wurtzite GaN in P63mc, Al on Ga's site next to a vacancy of Ga, charge -1, spin 1, about C1 symmetry, nucleus: Ga with 4 N at 1.92 to 1.96 Å, 1.92 Å from the atom with the most spin, the 3rd highest in isotropic coupling's size of 3 such by DD-PBE0 on HSE06 geometries (remark: the isotropic part lacks core polarization) -> isotropic hf interaction constant a of ⁶⁹Ga -47.1 MHz, dipolar hyperfine coupling T(⁶⁹Ga) (A∥ = A_iso + 2T) 0.59 MHz